compound, space group, case, theory, remark, result
MgZnSe2, P-4m2, "Ag on Mg's site, an ordered alloy", DD-RSH-CAM, a lower state may be missing; this method missed its lab check on levels, full width at half maximum of the emission band at 300 K for electron capture at charge 0 0.30 eV
Al3 In1 P4, P-43m, "Ru_In, ordered alloy", DD-RSH-CAM, -, full width at half maximum of the emission band at 300 K for electron capture at charge +1 0.29 eV
ferroelectric LiNbO3, R3c, Mn on Li's site, DD-RSH-CAM, this method missed its lab check on levels, full width at half maximum of the emission band at 300 K for electron capture at charge +2 0.89 eV
zircon-type ZrSiO4, -, Ba_Zr, HSE06, -, full width at half maximum of the emission band at 300 K for electron capture at charge -1 0.61 eV